DFT results

| formula | system | theory | remark | N↑ − N↓ summed over all Hf atoms [electrons] | N↑ − N↓ summed over all O atoms [electrons] | N↑ − N↓ summed over all S atoms [electrons] | N↑ − N↓ summed over all Y atoms [electrons] |
|---|---|---|---|---|---|---|---|
| monoclinic hafnium dioxide | Y-for-Hf substitution next to a S-for-O substitution, S = 1/2 center of charge 0 and roughly C1 symmetry, on the O site coordinated by 3 Hf at 2.08 Å on average | r2SCAN on HSE06 geometries | this charge is never the stable one | 0.00 | 0.44 | 0.54 | 0.02 |